Relaxed structures from a DFT study of these cases:
- an O vacancy with added 2 H near the interface of Hf0.5Zr0.5O2/SiO2 on Si(001)
- an O vacancy near the interface of Hf0.5Zr0.5O2/SiO2 on Si(001)

They can include metastable forms and reference structures, such as a clean host or a free molecule. Learned potentials proposed many of the starting structures, and made any amorphous part.

A periodic cell (H6Hf17O129Si122Zr16), relaxed in r2SCAN:
290
Lattice="10.8885 0 0 0 10.8885 0 1.0861 -0.355 38.0228" pbc="T T T"
O 2.864 2.723 0.135
O 8.328 8.104 0.199
Si 4.037 3.855 0.287
Si 9.465 9.267 0.269
Si 1.598 1.73 0.407
Si 2.012 7.047 0.378
Si 4.115 9.383 0.424
Si 7.209 6.964 0.497
Si 7.515 1.795 0.567
Si 9.188 3.57 0.604
Si 0.248 8.141 1.544
Si 2.831 0.046 1.611
Si 8.485 0.013 1.716
Si 5.679 2.775 1.653
Si 3.03 5.456 1.723
Si 5.642 8.185 1.747
Si 8.315 5.375 1.797
Si 0.109 2.753 1.852
Si 4.279 1.367 2.977
Si 9.794 6.781 2.998
Si 1.54 9.52 3
Si 1.568 4.143 3.074
Si 4.351 6.79 3.131
Si 7.043 9.56 3.052
Si 9.792 1.281 3.194
Si 6.936 4.09 3.162
Si 5.635 0.011 4.387
Si 2.936 2.723 4.381
Si 8.357 2.689 4.444
Si 0.221 5.473 4.444
Si 8.413 8.15 4.373
Si 2.92 8.173 4.389
Si 5.652 5.45 4.539
Si 0.263 10.82 4.496
Si 6.991 1.341 5.788
Si 1.615 1.352 5.794
Si 4.261 4.061 5.81
Si 9.743 4.07 5.781
Si 1.579 6.824 5.787
Si 7.068 6.816 5.81
Si 4.294 9.522 5.769
Si 9.745 9.476 5.802
Si 8.37 -0.029 7.122
Si 0.222 2.703 7.14
Si 5.647 2.706 7.147
Si 2.916 5.447 7.144
Si 5.67 8.168 7.145
Si 2.959 -0.007 7.166
Si 8.401 5.425 7.17
Si 0.215 8.134 7.171
Si 9.727 1.332 8.487
Si 4.324 1.351 8.532
Si 1.571 4.085 8.504
Si 7.013 4.053 8.51
Si 4.304 6.78 8.502
Si 9.758 6.776 8.546
Si 1.58 9.501 8.509
Si 7.038 9.518 8.516
Si 11.066 -0.051 9.844
Si 5.704 -0.002 9.881
Si 2.963 2.75 9.85
Si 8.36 2.674 9.869
Si 5.657 5.411 9.871
Si 11.103 5.405 9.902
Si 2.959 8.148 9.868
Si 8.38 8.142 9.885
Si 1.571 1.347 11.095
Si 9.699 4.038 11.227
Si 1.595 6.781 11.23
Si 7.008 6.772 11.23
Si 4.363 9.505 11.208
Si 7.037 1.328 11.308
Si 4.331 4.063 11.287
Si 9.716 9.5 11.278
Si 2.976 0.05 12.422
Si 11.08 2.613 12.477
Si 8.337 5.406 12.6
Si 2.976 5.469 12.614
Si 5.701 8.144 12.624
Si 11.114 8.128 12.59
Si 8.341 -0.077 12.71
Si 5.688 2.694 12.69
Si 1.558 4.003 13.755
Si 1.681 9.554 13.754
Si 9.737 6.76 13.94
Si 4.29 1.27 13.961
Si 9.796 1.266 13.964
Si 4.289 6.868 14.03
Si 7.019 4.076 14.086
Si 7.011 9.437 14.159
Si 2.641 2.469 15.118
Si 10.948 5.141 15.098
Si 0.58 0.116 15.191
Si 8.743 2.909 15.235
Si 3.306 8.695 15.197
Si 5.103 10.343 15.254
Si 5.847 5.739 15.361
Si 8.248 7.802 15.457
O 1.566 1.345 15.611
O 9.863 4.032 15.699
O 7.065 6.734 15.828
H 0.851 5.784 16.169
O 3.048 3.199 16.512
O 8.209 2.132 16.576
O 11.297 10.198 16.614
H 5.375 -0.128 16.66
O 5.031 5.428 16.748
O 2.513 8.491 16.65
O 8.979 8.108 16.906
Si 1.394 9.278 17.539
O 6.448 3.576 17.773
Si 7.821 2.748 18.025
Si 2.529 3.323 18.042
O 10.052 5.917 17.961
O 1.029 3.979 18.1
Si 5.271 4.623 18.128
Si 9.832 7.503 18.155
O 11.275 8.239 18.274
O 9.153 3.547 18.511
O 2.234 10.14 18.636
O 2.442 1.881 18.748
O 3.812 4.127 18.688
Si 10.47 4.513 18.682
O 7.306 1.621 19.045
O 5.952 5.525 19.294
Si 2.055 0.566 19.584
O 9.015 7.74 19.565
O 11.345 0.572 19.916
O 6.296 10.172 19.939
O 8.85 -0.076 20.137
Si 7.342 0.523 20.205
O 10.719 4.801 20.241
Si 10.249 -0.058 20.878
Si 6.292 5.355 20.86
O 2.875 0.537 20.969
Si 9.199 8.091 21.126
H 9.295 2.76 21.223
O 10.427 9.188 21.246
O 7.772 4.995 21.388
Hf 5.851 8.94 21.384
O 5.232 4.277 21.493
O 6.139 6.861 21.464
O 7.12 1.081 21.691
O 3.174 5.85 21.725
Zr 9.777 4.439 21.905
O 7.846 8.695 21.882
O 3.998 8.371 21.951
O 9.499 6.864 22.142
O 2.826 3.195 22.233
O 1.434 7.804 22.229
Si 3.833 4.459 22.257
O 10.495 0.36 22.416
Si 2.906 7.272 22.44
H 10.692 2.924 22.715
O 5.2 10.449 22.653
Hf 3.179 1.087 22.857
O 11.405 5.096 23.185
Zr 7.6 6.673 23.197
Zr 11.518 9.335 23.267
O 2.446 10.035 23.409
Hf 6.556 0.924 23.591
O 4.908 2.073 23.635
O 1.572 1.749 23.791
O 3.791 4.685 23.905
O 8.888 4.943 23.938
O 6.465 5.116 23.854
O 8.395 2.087 23.968
O 5.848 7.701 24.002
Hf 10.386 1.61 24.087
O 3.279 7.283 24.104
Hf 1.751 3.848 24.155
Zr 4.402 9.255 24.206
Zr 10.427 6.131 24.743
O 8.651 7.499 24.769
O 11.454 7.945 24.766
O 10.688 10.633 24.845
O 6.288 10.201 24.885
Zr 7.517 3.709 25.037
Hf 5.029 6.02 25
O 3.749 0.382 25.102
O 10.98 3.177 25.306
O 6.597 1.745 25.581
O 1.363 5.546 25.552
Zr 4.535 2.312 25.794
O 2.68 3.075 25.917
O 5.591 4.109 25.946
Hf 2.141 7.349 26.097
O 3.718 8.819 26.116
O 6.671 6.359 26.363
O 3.775 6.101 26.563
O 9.748 6.08 26.642
O 8.618 9.803 26.561
Zr 6.817 -0.189 26.794
Hf 8.286 7.637 26.788
O 1.459 0.844 26.934
O 7.998 3.81 26.948
Hf 10.522 10.464 26.88
O 1.283 9.174 26.965
Zr 3.023 10.533 26.987
O 9.921 1.519 27.053
Hf 0.939 2.79 27.202
O 4.722 0.939 27.399
O 6.502 8.86 27.613
Zr 6.495 4.985 27.923
O 1.9 6.918 28.138
O 9.966 8.001 28.084
O 7.301 1.179 28.232
O 10.391 3.985 28.242
Hf 8.885 2.557 28.438
O 4.91 3.686 28.446
O 2.26 3.796 28.384
Zr 3.362 5.515 28.559
O 8.011 6.241 28.595
Hf 9.94 5.929 28.794
O 5.211 6.443 28.926
O 2.772 9.768 28.972
O 10.599 10.397 28.956
Zr 11.706 8.562 29.075
Zr 5.619 1.926 29.256
O 0.894 1.926 29.422
O 7.297 3.511 29.454
Hf 5.785 8.371 29.453
O 5.43 10.517 29.717
O 3.735 1.546 29.95
O 11.042 6.976 30.198
O 9.245 1.924 30.336
Hf 2.349 2.991 30.279
O 2.915 5.115 30.451
O 7.385 8.231 30.456
Hf 3.637 10.41 30.601
Zr 10.88 0.545 30.681
O 9.535 4.714 30.8
O 4.428 8.513 30.969
O 11.768 9.404 30.995
O 5.828 2.573 31.314
Zr 7.912 3.297 31.475
O 1.974 0.906 31.676
O 1.035 3.72 31.717
Si 10.563 4.544 32.024
Si 7.701 8.453 32.024
O 7.073 5.005 32.15
O 3.478 3.389 32.167
Hf 11.148 7.9 32.234
O 2.389 7.25 32.329
O 9.16 7.899 32.307
O 9.869 0.171 32.392
O 7.453 10.008 32.369
Si 4.827 2.637 32.6
Zr 2.502 5.211 32.553
O 7.774 1.755 32.715
O 11.212 5.85 32.707
O 3.213 9.874 32.771
O 6.495 7.651 32.858
Si 8.383 0.296 33.009
O 4.282 1.142 32.969
O 4.729 5.99 33.04
Hf 4.052 7.99 33.031
Si 2.761 0.514 33.068
O 9.755 3.628 33.137
Si 6.376 5.996 33.184
O 5.435 3.357 33.933
O 11.196 8.75 34.026
O 1.933 0.811 34.387
O 2.429 5.243 34.514
O 8.225 0.095 34.627
O 7.188 5.874 34.594
Si 9.98 3.466 34.797
O 3.408 7.661 34.895
O 11.506 2.91 35.141
O 8.788 2.534 35.329
O 9.259 7.493 35.335
O 3.48 2.579 35.41
O 9.639 4.938 35.359
Si 1.954 1.984 35.519
Si 5.107 2.837 35.461
Si 2.444 6.5 35.534
Si 10.753 8.169 35.456
Si 7.801 1.275 35.645
O 6.191 1.61 35.614
Si 8.488 6.085 35.559
O 11.824 7.016 35.832
O 5.434 3.839 36.708
O 10.803 9.251 36.697
O 1.866 1.289 36.981
O 2.88 5.913 36.987
O 8.159 0.806 37.139
O 7.871 6.004 37.06
H 5.854 9.599 37.237
H 10.754 3.635 37.294
O 4.12 7.893 37.97

A periodic cell (H6Hf17O129Si122Zr16, charge +2), relaxed in r2SCAN:
290
Lattice="10.8885 0 0 0 10.8885 0 1.0861 -0.355 38.0228" pbc="T T T"
O 2.86 2.717 0.089
O 8.329 8.093 0.171
Si 4.029 3.85 0.29
Si 9.456 9.264 0.292
Si 1.598 1.725 0.402
Si 2.004 7.046 0.404
Si 4.108 9.373 0.419
Si 7.206 6.962 0.505
Si 7.508 1.793 0.584
Si 9.18 3.564 0.605
Si 2.827 0.039 1.605
Si 0.24 8.139 1.56
Si 8.472 0.007 1.728
Si 5.667 2.77 1.657
Si 3.025 5.446 1.73
Si 5.635 8.18 1.746
Si 0.107 2.747 1.844
Si 8.311 5.37 1.798
Si 4.269 1.359 2.977
Si 9.786 6.773 3.006
Si 1.537 9.519 3.005
Si 1.561 4.134 3.076
Si 4.349 6.783 3.133
Si 7.032 9.551 3.059
Si 9.791 1.277 3.193
Si 6.93 4.086 3.162
Si 5.625 0.005 4.388
Si 2.929 2.713 4.382
Si 8.352 2.683 4.441
Si 0.214 5.465 4.446
Si 8.404 8.142 4.377
Si 2.916 8.166 4.388
Si 5.648 5.443 4.542
Si 0.258 10.816 4.499
Si 1.61 1.344 5.797
Si 6.985 1.335 5.784
Si 4.256 4.051 5.808
Si 9.736 4.062 5.781
Si 1.573 6.818 5.785
Si 7.062 6.808 5.813
Si 4.287 9.514 5.77
Si 9.739 9.469 5.801
Si 8.363 -0.036 7.118
Si 0.215 2.696 7.139
Si 5.642 2.697 7.144
Si 2.91 5.438 7.139
Si 5.663 8.159 7.145
Si 2.953 -0.016 7.167
Si 8.395 5.417 7.171
Si 0.21 8.127 7.168
Si 4.32 1.342 8.53
Si 9.72 1.322 8.482
Si 7.007 4.044 8.507
Si 1.565 4.078 8.501
Si 4.297 6.77 8.496
Si 9.752 6.769 8.543
Si 1.573 9.492 8.508
Si 7.031 9.511 8.512
Si 11.059 -0.059 9.84
Si 2.957 2.74 9.845
Si 5.698 -0.012 9.879
Si 8.355 2.663 9.862
Si 5.647 5.401 9.865
Si 11.099 5.398 9.898
Si 2.952 8.135 9.862
Si 8.374 8.136 9.881
Si 1.566 1.338 11.089
Si 9.695 4.027 11.217
Si 1.589 6.772 11.227
Si 6.997 6.766 11.218
Si 4.355 9.491 11.199
Si 7.035 1.318 11.301
Si 4.322 4.053 11.282
Si 9.71 9.494 11.275
Si 2.966 0.033 12.411
Si 11.079 2.608 12.472
Si 8.328 5.397 12.579
Si 2.967 5.456 12.612
Si 5.692 8.134 12.618
Si 11.108 8.122 12.584
Si 8.338 -0.082 12.709
Si 5.682 2.681 12.677
Si 1.551 3.992 13.764
Si 1.672 9.546 13.758
Si 4.289 1.248 13.941
Si 9.725 6.747 13.919
Si 9.797 1.265 13.962
Si 4.279 6.856 14.025
Si 7.012 4.07 14.067
Si 7.001 9.432 14.15
Si 2.649 2.443 15.097
Si 10.928 5.135 15.089
Si 0.581 0.119 15.192
Si 8.738 2.916 15.213
Si 3.3 8.681 15.191
Si 5.846 5.73 15.343
Si 5.093 10.33 15.25
Si 8.231 7.788 15.424
O 1.574 1.336 15.644
O 9.846 4.037 15.744
O 7.059 6.721 15.834
H 0.804 5.799 16.172
O 3.111 3.167 16.494
O 8.18 2.135 16.559
O 11.284 10.197 16.628
H 5.359 -0.135 16.659
O 2.503 8.472 16.658
O 5.049 5.409 16.752
O 8.97 8.081 16.893
Si 1.378 9.257 17.521
O 6.464 3.576 17.872
Si 7.823 2.72 18.01
Si 2.56 3.309 17.995
O 1.051 3.96 18.032
O 10.026 5.895 18.034
Si 5.27 4.63 18.133
Si 9.816 7.494 18.131
O 11.255 8.226 18.287
O 9.184 3.46 18.549
Si 10.488 4.448 18.598
O 2.435 1.881 18.738
O 3.813 4.119 18.697
O 2.206 10.111 18.652
O 7.343 1.577 19.044
O 5.92 5.552 19.321
Si 2.077 0.558 19.551
O 8.976 7.754 19.555
O 11.386 0.587 19.999
O 6.328 10.143 19.983
O 8.883 -0.103 20.16
Si 7.37 0.497 20.203
O 10.768 4.641 20.2
Si 6.38 5.295 20.837
Si 10.284 -0.113 20.89
O 2.942 0.545 20.927
Si 9.161 8.12 21.097
O 7.864 4.746 21.228
O 10.453 9.138 21.255
Hf 5.873 8.872 21.373
O 5.301 4.267 21.526
O 6.341 6.802 21.487
O 7.19 1.11 21.692
O 3.196 5.831 21.721
Zr 9.838 4.723 21.845
O 4.02 8.326 21.918
O 7.874 8.742 21.944
O 9.451 6.846 22.091
O 2.878 3.2 22.241
Si 3.888 4.457 22.246
O 1.434 7.75 22.259
O 10.442 0.312 22.445
H 10.138 2.816 22.424
Si 2.924 7.251 22.435
O 5.205 10.423 22.623
Hf 3.182 1.098 22.786
H 8.509 2.351 22.844
O 11.377 5.003 23.181
Zr 7.611 6.769 23.338
Zr 11.509 9.286 23.285
O 2.418 10.048 23.357
Hf 6.494 0.875 23.565
O 4.899 2.055 23.598
O 1.518 1.829 23.66
O 8.345 2.125 23.784
O 6.465 5.168 23.832
O 3.83 4.705 23.9
O 8.872 5.002 23.965
O 5.862 7.746 24.016
Hf 10.504 1.589 24.107
O 3.303 7.296 24.101
Hf 1.844 3.898 24.205
Zr 4.365 9.285 24.207
O 8.734 7.56 24.826
O 11.465 7.913 24.79
O 10.724 -0.231 24.861
Zr 10.435 6.088 24.852
O 6.225 10.216 24.92
Hf 5.028 6.047 25.014
O 3.708 0.389 25.062
Zr 7.46 3.789 25.073
O 11.004 3.194 25.292
O 6.67 1.776 25.495
O 1.42 5.538 25.541
Zr 4.554 2.278 25.776
O 2.708 3.039 25.892
O 5.566 4.109 25.918
Hf 2.164 7.373 26.132
O 3.716 8.841 26.12
O 6.732 6.322 26.325
O 3.796 6.128 26.569
O 8.621 9.829 26.562
O 9.78 6.064 26.698
Zr 6.806 -0.202 26.832
O 1.46 0.855 26.917
O 7.998 3.831 26.945
Hf 8.305 7.667 26.861
Hf 10.519 10.481 26.924
O 9.917 1.539 27.027
O 1.284 9.186 26.974
Zr 3.009 10.54 27.024
O 4.756 0.926 27.349
Hf 0.941 2.795 27.252
O 6.54 8.833 27.614
Zr 6.513 5.005 27.968
O 1.925 6.939 28.143
O 9.96 8.015 28.109
O 7.303 1.203 28.21
O 10.394 3.992 28.25
O 4.933 3.702 28.442
O 2.288 3.802 28.364
Hf 8.892 2.56 28.459
Zr 3.379 5.522 28.589
O 8.014 6.273 28.613
Hf 9.942 5.918 28.875
O 5.232 6.452 28.921
O 2.764 9.802 28.987
O 10.602 10.415 28.961
Zr 11.712 8.571 29.108
Zr 5.634 1.951 29.277
O 0.899 1.942 29.383
O 7.322 3.539 29.451
Hf 5.797 8.383 29.484
O 5.45 10.527 29.679
O 3.745 1.559 29.907
O 11.076 6.971 30.198
O 9.259 1.936 30.332
Hf 2.35 2.999 30.288
O 2.913 5.113 30.444
O 7.398 8.233 30.466
Hf 3.668 10.432 30.618
Zr 10.891 0.557 30.711
O 9.552 4.744 30.79
O 4.435 8.534 30.96
O 11.74 9.413 31.005
O 5.833 2.589 31.298
Zr 7.921 3.314 31.515
O 1.98 0.923 31.644
O 1.031 3.72 31.709
Si 10.57 4.555 32.032
Si 7.714 8.447 32.042
O 3.483 3.391 32.147
O 7.06 5.017 32.133
O 2.4 7.254 32.331
O 9.174 7.881 32.297
Hf 11.162 7.912 32.291
O 9.871 0.194 32.391
O 7.472 10.005 32.364
Si 4.831 2.639 32.596
Zr 2.518 5.215 32.592
O 7.763 1.747 32.691
O 11.226 5.855 32.712
O 3.192 9.878 32.744
O 4.286 1.124 32.893
O 6.494 7.654 32.858
Si 8.382 0.298 33.024
O 4.723 5.998 33.037
Si 2.754 0.522 33.057
O 9.73 3.64 33.114
Hf 4.049 7.998 33.073
Si 6.373 5.998 33.194
O 5.437 3.35 33.921
O 11.179 8.781 34.042
O 1.922 0.823 34.36
O 2.433 5.252 34.524
O 8.222 0.101 34.628
O 7.188 5.869 34.587
Si 9.969 3.47 34.802
O 3.396 7.661 34.9
O 11.5 2.915 35.101
O 8.767 2.538 35.295
O 9.636 4.95 35.332
O 9.245 7.502 35.314
O 3.475 2.579 35.358
Si 1.947 1.99 35.514
Si 5.102 2.835 35.467
Si 10.731 8.185 35.481
O 6.181 1.603 35.59
Si 8.484 6.091 35.569
Si 2.428 6.504 35.566
Si 7.792 1.278 35.659
O 11.804 7.018 35.798
O 5.429 3.842 36.697
O 10.8 9.259 36.71
O 1.864 1.29 36.961
O 2.852 5.912 37.003
O 8.159 0.816 37.139
O 7.867 6.001 37.057
H 5.843 9.581 37.224
H 10.724 3.613 37.279
O 4.111 7.881 37.957

A periodic cell (H6Hf17O129Si122Zr16, charge +2), relaxed in r2SCAN:
290
Lattice="10.8885 0 0 0 10.8885 0 1.0861 -0.355 38.0228" pbc="T T T"
O 2.858 2.751 0.088
O 8.323 8.126 0.15
Si 4.035 3.876 0.285
Si 9.457 9.29 0.274
Si 1.605 1.751 0.407
Si 2.006 7.076 0.408
Si 4.102 9.406 0.416
Si 7.208 6.988 0.486
Si 7.512 1.82 0.587
Si 9.181 3.595 0.601
Si 2.829 0.072 1.612
Si 0.237 8.173 1.555
Si 8.479 0.036 1.724
Si 5.669 2.801 1.655
Si 3.032 5.478 1.729
Si 5.636 8.21 1.732
Si 0.109 2.782 1.839
Si 8.311 5.405 1.791
Si 4.266 1.399 2.981
Si 9.779 6.814 3.004
Si 1.529 9.558 3.005
Si 1.558 4.174 3.073
Si 4.349 6.824 3.131
Si 7.028 9.586 3.051
Si 9.789 1.316 3.192
Si 6.926 4.127 3.158
Si 5.624 0.045 4.387
Si 8.348 2.726 4.439
Si 2.924 2.757 4.384
Si 0.21 5.508 4.444
Si 2.912 8.209 4.388
Si 8.398 8.185 4.377
Si 0.254 -0.029 4.501
Si 5.646 5.487 4.54
Si 1.602 1.393 5.799
Si 6.977 1.383 5.784
Si 4.247 4.102 5.808
Si 9.727 4.111 5.781
Si 1.564 6.866 5.786
Si 7.053 6.857 5.816
Si 9.729 9.519 5.802
Si 4.279 9.563 5.771
Si 8.353 0.017 7.121
Si 0.206 2.748 7.142
Si 5.632 2.749 7.145
Si 2.902 5.491 7.142
Si 5.654 8.211 7.147
Si 2.945 0.037 7.17
Si 8.386 5.469 7.174
Si 11.087 8.179 7.17
Si 4.306 1.401 8.534
Si 9.707 1.381 8.486
Si 1.552 4.136 8.504
Si 6.991 4.102 8.51
Si 4.283 6.829 8.501
Si 9.737 6.828 8.548
Si 1.56 9.549 8.511
Si 7.017 9.569 8.516
Si 11.046 0.001 9.844
Si 5.682 0.046 9.884
Si 8.339 2.726 9.866
Si 2.944 2.804 9.851
Si 5.634 5.465 9.872
Si 11.087 5.462 9.901
Si 2.937 8.196 9.87
Si 8.358 8.199 9.889
Si 1.549 1.402 11.093
Si 9.674 4.101 11.217
Si 1.571 6.838 11.238
Si 6.974 6.837 11.231
Si 4.336 9.556 11.21
Si 7.015 1.382 11.303
Si 4.302 4.126 11.29
Si 9.695 9.558 11.283
Si 2.946 0.1 12.422
Si 11.055 2.68 12.465
Si 2.949 5.532 12.63
Si 8.316 5.478 12.587
Si 5.664 8.202 12.64
Si 11.093 8.191 12.598
Si 8.319 -0.014 12.713
Si 5.663 2.751 12.676
Si 1.521 4.062 13.762
Si 1.647 9.623 13.777
Si 4.267 1.328 13.944
Si 9.705 6.829 13.944
Si 9.77 1.348 13.956
Si 6.988 4.149 14.057
Si 4.239 6.944 14.064
Si 6.982 9.507 14.162
Si 2.617 2.515 15.096
Si 10.906 5.205 15.099
Si 0.539 0.202 15.195
Si 8.707 2.998 15.206
Si 3.272 8.798 15.24
Si 5.824 5.801 15.343
Si 5.082 10.423 15.259
Si 8.206 7.869 15.455
O 1.553 1.401 15.656
O 9.819 4.108 15.751
O 7.036 6.791 15.831
H 0.785 5.855 16.19
O 8.13 2.216 16.539
O 3.073 3.268 16.477
O 11.193 10.28 16.62
H 5.354 -0.035 16.664
O 2.5 8.682 16.731
O 5.057 5.46 16.76
O 8.897 8.157 16.946
Si 1.286 9.38 17.557
O 6.416 3.6 17.93
Si 7.791 2.758 18.01
Si 2.535 3.387 17.986
O 1.008 4.002 18.039
O 9.954 5.963 18.046
Si 5.238 4.683 18.145
Si 9.766 7.571 18.174
O 11.224 8.259 18.253
O 9.155 3.505 18.541
Si 10.445 4.515 18.583
O 2.518 1.952 18.719
O 3.761 4.226 18.686
O 1.951 10.259 18.763
O 7.359 1.565 19.005
O 5.865 5.59 19.355
Si 2.038 0.727 19.623
O 8.986 7.866 19.621
O 6.49 10.11 19.972
Si 7.438 0.528 20.206
O 11.449 1.109 20.202
O 10.729 4.729 20.186
O 9.019 0.122 20.315
O 2.983 0.572 20.936
Si 6.314 5.223 20.856
Si 10.145 0.977 21.088
O 7.787 4.614 21.175
Si 9.162 8.171 21.19
H 9.619 2.419 21.26
Hf 5.893 8.802 21.287
O 5.245 4.162 21.513
O 6.311 6.71 21.55
O 10.355 9.116 21.608
O 7.141 1.182 21.673
O 3.188 5.729 21.748
Zr 9.723 4.737 21.78
O 9.334 6.741 22.05
O 4.051 8.231 21.957
O 7.79 8.673 22.018
O 2.794 3.124 22.291
Si 3.85 4.348 22.273
O 1.44 7.613 22.272
Si 2.934 7.157 22.443
O 10.399 0.575 22.631
O 5.308 10.287 22.578
Hf 3.088 1.037 22.832
H 8.585 2.209 22.831
O 11.231 4.697 23.184
Zr 11.484 9.19 23.241
O 2.439 9.973 23.287
Zr 7.562 6.722 23.379
Hf 6.501 0.809 23.515
O 4.866 1.935 23.557
O 1.459 1.758 23.815
O 8.509 2.116 23.801
O 6.424 5.074 23.827
O 3.822 4.577 23.933
O 8.823 4.961 23.968
O 3.314 7.191 24.11
O 5.854 7.654 24.128
Zr 4.353 9.198 24.143
Hf 1.813 3.799 24.254
Hf 10.502 1.405 24.527
O 8.761 7.474 24.842
O 11.469 7.77 24.77
Zr 10.434 5.977 24.87
O 6.138 10.184 24.911
O 10.739 10.382 24.921
O 3.641 0.335 25.036
Hf 5.009 5.947 25.032
Zr 7.459 3.734 25.062
O 6.679 1.736 25.414
O 11.022 3.185 25.449
O 1.446 5.465 25.494
Zr 4.559 2.207 25.716
O 2.731 2.959 25.959
O 5.568 4.026 25.968
Hf 2.166 7.312 26.104
O 3.697 8.795 26.076
O 6.764 6.205 26.322
O 8.494 9.753 26.453
O 3.8 6.073 26.598
O 9.84 6.014 26.747
O 1.351 0.771 26.84
O 9.788 1.347 26.798
Hf 8.288 7.609 26.838
Zr 6.706 10.582 26.813
O 8.024 3.755 26.937
Zr 2.951 10.499 26.94
O 1.311 9.103 26.958
Hf 10.412 10.208 26.951
O 4.729 0.886 27.312
Hf 1.022 2.72 27.321
O 6.507 8.728 27.603
O 9.974 8.207 27.914
Zr 6.542 4.929 27.98
O 1.927 6.887 28.143
O 7.266 1.101 28.18
O 10.389 3.839 28.254
Hf 8.88 2.392 28.351
O 2.319 3.796 28.395
O 4.951 3.685 28.526
Zr 3.415 5.513 28.613
O 8.065 6.228 28.615
Hf 9.956 5.757 28.86
O 5.281 6.4 28.937
O 2.759 9.769 28.945
O 10.642 10.419 28.97
Zr 0.855 8.531 29.076
Zr 5.639 1.891 29.27
O 0.986 1.885 29.372
O 7.381 3.442 29.408
Hf 5.816 8.338 29.493
O 5.441 10.467 29.652
O 3.769 1.51 29.92
O 10.994 6.957 30.11
O 9.298 1.854 30.26
Hf 2.405 2.977 30.307
O 7.443 8.237 30.446
O 2.906 5.105 30.466
Hf 3.645 10.371 30.586
Zr 10.929 0.528 30.707
O 9.606 4.662 30.771
O 4.422 8.478 30.939
O 0.917 9.358 30.982
O 5.876 2.532 31.29
Zr 7.966 3.255 31.468
O 2.024 0.881 31.65
O 1.07 3.647 31.73
Si 10.614 4.497 32.028
Si 7.75 8.411 32.029
O 3.544 3.371 32.134
O 7.089 4.958 32.099
O 2.423 7.223 32.342
O 9.204 7.834 32.286
Hf 11.19 7.883 32.28
O 9.909 0.14 32.385
O 7.506 9.96 32.391
Si 4.883 2.607 32.596
Zr 2.563 5.183 32.607
O 7.821 1.707 32.662
O 11.265 5.82 32.661
O 3.243 9.849 32.744
O 6.519 7.601 32.812
O 4.328 1.108 32.928
Si 8.424 0.258 33.027
O 4.75 5.956 33.026
Si 2.805 0.493 33.064
O 9.758 3.612 33.113
Hf 4.082 7.967 33.065
Si 6.406 5.946 33.162
O 5.479 3.337 33.916
O 11.199 8.764 34.017
O 1.96 0.8 34.361
O 2.445 5.24 34.537
O 8.257 0.095 34.633
O 7.227 5.838 34.554
Si 9.995 3.456 34.801
O 3.431 7.64 34.892
O 11.525 2.895 35.093
O 8.784 2.535 35.293
O 3.5 2.574 35.349
O 9.669 4.943 35.32
O 9.267 7.494 35.291
Si 1.975 1.975 35.507
Si 5.127 2.829 35.464
Si 8.51 6.08 35.55
Si 10.748 8.185 35.466
O 6.203 1.594 35.589
Si 2.448 6.501 35.569
Si 7.814 1.273 35.66
O 11.827 7.026 35.789
O 5.449 3.845 36.687
O 10.808 9.268 36.686
O 1.884 1.29 36.96
O 2.865 5.926 37.013
O 7.884 6.01 37.035
O 8.175 0.823 37.145
H 5.829 9.619 37.218
H 10.723 3.637 37.272
O 4.101 7.918 37.953
